We ran r²SCAN+rVV10 on a W atom (in F5W; bonded to 5 F, and to O of the surface) of reacted WF6 (split into F5W (on In and O) and F (on In)) on bare bixbyite In2O3(111) (coverage 0.56 per nm²) (remark: other products may be lower) and found that its shortest W–F bond length is 1.83 Å, its longest W–F bond is 1.95 Å, its distance from adsorbate W to the bonded surface O atom is 1.74 Å and its perpendicular height above the outermost heavy atom of the adsorbate-free substrate is 2.1 Å.